DFT results

According to HSE06 hybrid DFT, the (110) face of AgPtZr4 (space group No. 123) (film thickness 9.4 Å) has a near-Fermi-level density of states (DOS, window half-width ≈ 0.2 eV) of 0.716 states/eV per atom.

According to LDA (VWN), the (100) surface of Ag5Sn (space group Cmmm) (6.3 Å film) has a near-Fermi-level density of states (DOS, window half-width ≈ 0.2 eV) of 0.381 states/eV per atom.

At the DFT-LDA level, MoIr (space group P4/mmm) shows a near-Fermi-level density of states (DOS, window half-width ≈ 0.2 eV) of 0.543 states/eV per atom and an average Fermi velocity of 7.066 10⁵ m/s.

According to r²SCAN+SOC, the (100) face of ordered Ta0.125Nb0.875 (space group No. 139) (film thickness 11.6 Å) has a near-Fermi-level density of states (DOS, window half-width ≈ 0.2 eV) of 1.385 states/eV per atom.

At the DFT-LDA level, the (10-11) face of Cu6Zn (space group No. 148) (film thickness 12.7 Å) shows a near-Fermi-level density of states (DOS, window half-width ≈ 0.2 eV) of 0.303 states/eV per atom.

At the DFT (PBEsol) level, the (100) face of C5Ta3V2 (space group No. 12) (film thickness 13.3 Å) shows a near-Fermi-level density of states (DOS, window half-width ≈ 0.2 eV) of 0.394 states/eV per atom.

At the DFT (PBEsol) level, the (110) face of ordered W0.5Mo0.5Pd2 (space group No. 123) (film thickness 7.7 Å) shows a near-Fermi-level density of states (DOS, window half-width ≈ 0.2 eV) of 0.829 states/eV per atom.

According to r2SCAN meta-GGA, HfIn3Pd4 (space group No. 139) has a near-Fermi-level density of states (DOS, window half-width ≈ 0.2 eV) of 0.245 states/eV per atom.

At the HSE06 hybrid DFT level, a slab model of the (10-10) surface of AgHfZn (thickness ≈ 13 Å, indices referred to the ordered cell, Cd substituted for the outermost Ag) shows a near-Fermi-level density of states (DOS, window half-width ≈ 0.2 eV) of 0.630 states/eV per atom.

At the r2SCAN meta-GGA level, the (110) face of Mo3Ta (space group No. 225) (film thickness 8.9 Å) (remark: doubtful) shows a near-Fermi-level density of states (DOS, window half-width ≈ 0.2 eV) of 0.696 states/eV per atom.

According to GAM, CNb2Se2 (space group No. 164) has a near-Fermi-level density of states (DOS, window half-width ≈ 0.2 eV) of 0.211 states/eV per atom.

According to DFT (PBEsol), a slab model of the (100) surface of MnPt2Zr (film thickness ~8 Å) has a near-Fermi-level density of states (DOS, window half-width ≈ 0.2 eV) of 0.882 states/eV per atom, a spin polarisation near the Fermi level of -19.60 % and a maximum spin magnetic moment on a single atom of 3.891 μ_B.

At the vdW-DF2 level, the (100) surface of LaPt2ZnSi (space group P4/nmm) (4.2 Å film) shows a near-Fermi-level density of states (DOS, window half-width ≈ 0.2 eV) of 0.583 states/eV per atom.

At the r2SCAN meta-GGA level, the (11-20) surface of Co4PdNi (space group P-6m2) (7.6 Å film) shows a near-Fermi-level density of states (DOS, window half-width ≈ 0.2 eV) of 0.736 states/eV per atom, a spin polarisation near the Fermi level of -57.99 % and a maximum spin magnetic moment on a single atom of 2.171 μ_B.

According to r2SCAN meta-GGA, the (10-10) face of PdYZn (space group No. 189) (film thickness 12.5 Å) has a near-Fermi-level density of states (DOS, window half-width ≈ 0.2 eV) of 0.739 states/eV per atom.

According to PBEsol+D3(BJ), the (100) face of AgGe3Sr (space group No. 107) (film thickness 6.8 Å) (remark: doubtful) has a near-Fermi-level density of states (DOS, window half-width ≈ 0.2 eV) of 0.418 states/eV per atom.